Computed values

bare Ru(0001), bis(cyclopentadienyl)dimethylhafnium adsorbed on a full inhibitor layer of (dimethylamino)trimethylsilane (bound by SiMe3(NMe2) → SiC5H14N* + ½ H2; 1.9 per nm²), less one molecule per cell,, 1.57 nm² cell, gas at 10 Pa / transition-state theory on rev-vdW-DF2//r2SCAN+rVV10 (remark: not checked against measurements; the inhibitors move aside, over an unknown barrier; with estimated vibrations) / log10(equilibrium coverage) of the molecularly adsorbed species at 250 °C, as a fraction of sites and with reactions neglected -2.9
TiN (100), bare, WOCl4 adsorbed on a full inhibitor layer of butanethiol (bound by BuSH → C4H9S* + ½ H2; 5.6 per nm²), A = 1.78 nm², P = 10 Pa / transition-state theory on optB88-vdW//r2SCAN+rVV10 (remark: not checked against measurements; the adsorbed precursor is ionized, so this holds only at about one per cell; the reference layer relaxed to a lower form; with estimated vibrations) / log10(equilibrium coverage) of the molecularly adsorbed species at 400 °C, as a fraction of sites and with reactions neglected -7.4
bare Cu(111) slab, H2O adsorbed on a full inhibitor layer of (dimethylamino)dimethyl(octyl)silane (bound by SiMe2(nOct)(NMe2) → SiC12H28N* + ½ H2; 1.3 per nm²), A = 1.48 nm², P = 10 Pa / transition-state theory on r2SCAN+rVV10 (remark: this method missed its lab check on layers' densities and losses) / log10(equilibrium coverage) of the molecularly adsorbed species at 250 °C, as a fraction of sites and with reactions neglected -6.8
bare W(110) slab, WF6 adsorbed on a full inhibitor layer of bis(dimethylamino)dimethylsilane (bound by SiMe2(NMe2)2 → SiC4H12N* + C2H6N*; 1.3 per nm²), less one molecule per cell,, A = 1.48 nm², P = 10 Pa / transition-state theory on r2SCAN+rVV10 (remark: not checked against measurements; with estimated vibrations) / log10(equilibrium coverage) of the molecularly adsorbed species at 400 °C, as a fraction of sites and with reactions neglected 0.0
amorphous SiO2 with 4.1×10¹⁴ OH/cm², H2 adsorbed on a full inhibitor layer of butanoic acid (bound by nPrCOOH + OH* → C4H7O2* + H2O; 3.4 per nm²), A = 1.45 nm², P = 10 Pa / transition-state theory on HSE06-D3(BJ)//r2SCAN+rVV10 (remark: r2SCAN+rVV10 missed its lab check on layers' densities and losses; one patch of a glass that a learned potential made; the slab has a lower form) / log10(equilibrium coverage) of the molecularly adsorbed species at 250 °C, as a fraction of sites and with reactions neglected -7.2
amorphous HfO2 with 6.7×10¹⁴ OH/cm², HfI4 adsorbed on a full inhibitor layer of (dimethylamino)trimethylsilane (bound by SiMe3(NMe2) + H* → SiC3H9* + C2H7N; 2.5 per nm²), A = 1.19 nm², P = 10 Pa / transition-state theory on optB88-vdW//r2SCAN+rVV10 (remark: not checked against measurements; one patch of a glass that a learned potential made; with estimated vibrations) / log10(equilibrium coverage) of the molecularly adsorbed species at 250 °C, as a fraction of sites and with reactions neglected -5.4
hydroxylated hexagonal La2O3(0001), with 10.0 OH per nm², tetrakis(dimethylamido)hafnium adsorbed on a full inhibitor layer of butanethiol (bound by BuSH + OH* → C4H9S* + H2O; 5.8 per nm²), less one molecule per cell,, 1.20 nm² cell, gas at 10 Pa / transition-state theory on HSE06-D3(BJ)//r2SCAN+rVV10 (remark: not checked against measurements; the slab has a lower form; the surface has many forms, and lower ones may exist; with estimated vibrations) / log10(equilibrium coverage) of the molecularly adsorbed species at 250 °C, as a fraction of sites and with reactions neglected -8.9
β-Si3N4(0001) with 6.0 OH and 6.0 NH per nm², carrying the product of O-H* + Ru(EtCp)(dmpd) → O-Ru(EtCp)* + Hdmpd, H2 adsorbed, A = 1.50 nm², P = 10 Pa / transition-state theory on rev-vdW-DF2//r2SCAN+rVV10 (remark: not checked against measurements; includes a rearrangement of the surface; the reference surface relaxed to a lower form; the slab has a lower form) / log10(equilibrium coverage) of the molecularly adsorbed species at 250 °C, as a fraction of sites and with reactions neglected -5.8